triclinic CdGa$_7$Al$_8$Sb$_{16}$ in #1 was studied in DFT (PBEsol), where its crystallographic density D$_x$ equals 4.93 g/cc, its decomposition energy (negative if stable) equals 16 meV per atom and its D(E$_F$) equals 0.20 per eV per atom.
monoclinic DyTiO$_3$Cl in #12 was studied in hybrid DFT (HSE06), where its crystallographic density D$_x$ equals 5.46 g/cc and its decomposition energy (negative if stable) equals -16 meV per atom.
Pr(OH)3 in P63/m was studied in DFT (r2SCAN), where its crystallographic density D$_x$ equals 4.64 g/cc and its decomposition energy (negative if stable) equals -59 meV per atom. In the lab, it shows a density of 4730 kg/m³ (hexagonal).
Within DFT (r2SCAN), hexagonal Lu$_2$Rh$_9$B$_6$ in #191 is found to have a crystallographic density D$_x$ of 9.84 g/cc, a decomposition energy (negative if stable) of 1 meV per atom, an E$_{coh}$ of 6.25 eV per atom and a D(E$_F$) of 0.17 per eV per atom.
La4Pd3Zn in Pmm2 was studied in DFT (r2SCAN), where its crystallographic density D$_x$ equals 7.46 g/cc, its decomposition energy (negative if stable) equals 15 meV per atom, its E$_{coh}$ equals 4.39 eV per atom and its D(E$_F$) equals 0.78 per eV per atom.
Within DFT (r2SCAN), cubic Ca$_3$Co$_4$Ga$_4$ in #217 is found to have a crystallographic density D$_x$ of 5.25 g/cc, a decomposition energy (negative if stable) of 72 meV per atom, an E$_{coh}$ of 3.61 eV per atom and a D(E$_F$) of 0.28 per eV per atom.
Within DFT (r2SCAN), Sr2Au3Bi in Imm2 is found to have a crystallographic density D$_x$ of 9.74 g/cc, a decomposition energy (negative if stable) of 36 meV per atom, an E$_{coh}$ of 3.47 eV per atom and a D(E$_F$) of 0.22 per eV per atom.
Within DFT (r2SCAN), monoclinic Nb$_2$VC$_2$ in #12 is found to have a crystallographic density D$_x$ of 7.13 g/cc, a decomposition energy (negative if stable) of 68 meV per atom, an E$_{coh}$ of 7.13 eV per atom and a D(E$_F$) of 0.43 per eV per atom.
Within DFT (r2SCAN), Ca2LaTaO6 in Pc is found to have a crystallographic density D$_x$ of 6.04 g/cc, a decomposition energy (negative if stable) of -9 meV per atom and an E$_{coh}$ of 6.76 eV per atom.
tetragonal Nb$_5$Se$_2$ in #139 was studied in r2SCAN+D4, where its crystallographic density D$_x$ equals 7.76 g/cc, its decomposition energy (negative if stable) equals 12 meV per atom and its D(E$_F$) equals 0.63 per eV per atom.
Within DFT (r2SCAN), TlScS2 in P63/mmc is found to have a crystallographic density D$_x$ of 5.61 g/cc, a decomposition energy (negative if stable) of -20 meV per atom and an E$_{coh}$ of 4.60 eV per atom.
Within DFT (r2SCAN), hexagonal Zr$_{36}$AuGe$_{17}$N$_{18}$ in #187 is found to have a crystallographic density D$_x$ of 7.20 g/cc, a decomposition energy (negative if stable) of 143 meV per atom, an E$_{coh}$ of 6.28 eV per atom and a D(E$_F$) of 0.40 per eV per atom.
Within r2SCAN+rVV10, tetragonal Cs$_2$CaH$_4$ in #139 is found to have a crystallographic density D$_x$ of 3.23 g/cc, a decomposition energy (negative if stable) of -3 meV per atom and an E$_{coh}$ of 2.35 eV per atom.
Within DFT (PBEsol), Ta₄ZnB in P4/mcc is found to have a crystallographic density D$_x$ of 14.96 g/cc, a decomposition energy (negative if stable) of 13 meV per atom and a D(E$_F$) of 0.54 per eV per atom.
hexagonal ordered Sc$_{0.5}$Al$_{0.5}$N in #186 was studied in r2SCAN+rVV10, where its crystallographic density D$_x$ equals 3.69 g/cc and its E$_{coh}$ equals 6.14 eV per atom.
hexagonal Mg$_2$InN in #194 was studied in DFT (r2SCAN), where its crystallographic density D$_x$ equals 4.34 g/cc, its decomposition energy (negative if stable) equals 52 meV per atom, its E$_{coh}$ equals 3.22 eV per atom and its D(E$_F$) equals 0.26 per eV per atom.
Within DFT (r2SCAN), monoclinic Ti$_6$CN$_3$ in #11 is found to have a crystallographic density D$_x$ of 5.09 g/cc, a decomposition energy (negative if stable) of 108 meV per atom, an E$_{coh}$ of 6.40 eV per atom and a D(E$_F$) of 0.40 per eV per atom.
trigonal CdAlSbS in #156 was studied in DFT (r2SCAN), where its crystallographic density D$_x$ equals 4.46 g/cc and its E$_{coh}$ equals 3.11 eV per atom.
Within r2SCAN+rVV10, tetragonal ordered Mg$_{0.4}$Hg$_{0.2}$Zn$_{0.4}$Se in #119 is found to have a crystallographic density D$_x$ of 5.13 g/cc, a decomposition energy (negative if stable) of 29 meV per atom and an E$_{coh}$ of 3.07 eV per atom.
Within DFT (r2SCAN), monoclinic Mn$_9$Co$_4$Ga$_{11}$ in #12 is found to have a crystallographic density D$_x$ of 7.50 g/cc, a decomposition energy (negative if stable) of 98 meV per atom, an E$_{coh}$ of 3.44 eV per atom and a D(E$_F$) of 0.49 per eV per atom.
orthorhombic SrCu$_3$O$_4$ in #65 was studied in DFT (r2SCAN), where its crystallographic density D$_x$ equals 5.35 g/cc, its decomposition energy (negative if stable) equals 27 meV per atom and its E$_{coh}$ equals 4.43 eV per atom.
rhombohedral La$_2$Pt$_6$Sn in #166 (non-spin-polarized) was studied in DFT (r2SCAN), where its crystallographic density D$_x$ equals 14.55 g/cc, its E$_{coh}$ equals 5.95 eV per atom and its D(E$_F$) equals 0.494 per eV per atom.
orthorhombic TiPtZn$_2$ in #63 was studied in DFT (r2SCAN), where its crystallographic density D$_x$ equals 10.48 g/cc, its decomposition energy (negative if stable) equals 22 meV per atom, its E$_{coh}$ equals 3.91 eV per atom and its D(E$_F$) equals 0.38 per eV per atom.
orthorhombic Zr$_5$Ga$_6$ in #65 was studied in DFT (r2SCAN), where its crystallographic density D$_x$ equals 6.99 g/cc, its decomposition energy (negative if stable) equals 22 meV per atom, its E$_{coh}$ equals 4.82 eV per atom and its D(E$_F$) equals 0.51 per eV per atom.